When the (001) surface plane of ordered W0.5Mo0.5Si2 (I41/amd, No. 141) (15.6 Å film) is calculated with PBEsol, the average DOS within approximately ±0.2 eV of the Fermi level is 0.316 states/eV per atom. When the point defect Hf_Y in Ru2YSi2 (I4/mmm, No. 139) (1 in 5) is calculated with r²SCAN, the cell length a is 4.150 angstrom, the unit cell dimension c is 9.446 angstrom, the ⟨d⟩ from the doped site to its 18 NNs is 3.182 angstrom and the atomic volume change ΔΩ/Ω_0 is -1.750 %. We ran PBE on the (11-20) surface plane of Mn2SrAs2 (P-3m1, No. 164) (7.9 Å film) (remark: not the ground state) and found that its magnetic moment per atom is 1.18 μB per atom. When Se substituting for S (next to 3 Hf) in HfZrS4 (P-3m1) (1 in 16) is calculated with LDA (remark: doubtful: it includes the strain energy of another functional's geometry), the ΔE_sub is 0.68 eV. When a 2D sheet of Sn2ZrSe6 is calculated with rSCAN, the harmonic average of the effective mass of holes over crystal directions is 0.305 m_e. We ran r²SCAN on AlRu2Ta (P4/mmm, No. 123) and found that its average DOS within approximately ±0.2 eV of the Fermi level is 0.221 states/eV per atom and its ⟨v_F⟩ is 4.668 10⁵ m/s. We ran PBE on the (11-20) surface plane of KO3Br (R3m, No. 160) (12.1 Å film) and found that its E_vac − E_VBM is 6.54 eV. When vacancy-ordered double perovskite rubidium hexabromostannate is calculated with HSE06@PBE, the computed E_gap is 2.29 eV.